PBEsol predicts that Zr6VSb2 (space group P-62m) has an elastic constant C33 of 149.9 GPa, an elastic constant C44 of 75.07 GPa, a Poisson's ratio (Hill average) of 0.307, a longitudinal speed of sound in a polycrystal of 5.004 km/s, a transverse speed of sound in a polycrystal of 2.639 km/s and an elastic Debye temperature of 318.0 K. GFN1-xTB (tight binding) gives ZrS (space group P63mc) a shear modulus (Hill average) of 27.25 GPa, a Young's modulus (Hill average) of 69.64 GPa, an energy relative to the P4/nmm structure of -88.62 meV/atom, a Poisson's ratio (Hill average) of 0.278, a longitudinal speed of sound in a polycrystal of 4.561 km/s and a transverse speed of sound in a polycrystal of 2.531 km/s. PBEsol predicts that Ta3W3Ru2 (space group Immm, No. 71) has a formation energy of -0.03 eV per atom. SevenNet-l3i5 (machine-learned potential) predicts that RuCo2Ni2Si10 (space group R3m, No. 160) (+1.2% strain applied along the [0001] axis) has an energy relative to the unstrained cell of 0.541 meV/atom and a uniaxial stress, positive in tension of 1.085 GPa. HSE06 predicts that Pb2SnTiO6 (space group Fm-3m) (+1.5% biaxial strain in the (001) plane) has a computed band gap of 3.49 eV. MEAM (force field) predicts that Fe9Co2Mn (space group P4/mmm, No. 123) (remark: without LO-TO splitting) has a highest zone-center phonon of 287 cm⁻¹. rVV10 gives C16H10ZnN4O2 (space group P-1, No. 2) a lowest optical phonon at the zone centre (negative if imaginary) of -98.96 cm⁻¹. r2SCAN predicts that K2CuAuCl6 (space group I4/mmm, No. 139) has a formation energy of -1.25 eV per atom. PBEsol+SOC predicts that Co2N (space group P42/mnm, No. 136) has a density of states within about 0.2 eV of the Fermi level of 0.900 states/eV per atom. PET-OMAD-S (machine-learned potential) gives zinc-blende GaSb (biaxially strained by -0.8% in the (001) plane) a volume of 28.3 Å³ per atom. r²SCAN+D3(BJ) predicts that C5H4N2Se2 (space group P21/m, No. 11) has a mean distance from the Se site to its first shell of neighbours of 1.869 Å. PET-OMat-S (machine-learned potential) gives Ta4MnRu (space group Pmmn, No. 59) a bulk modulus of 226 GPa.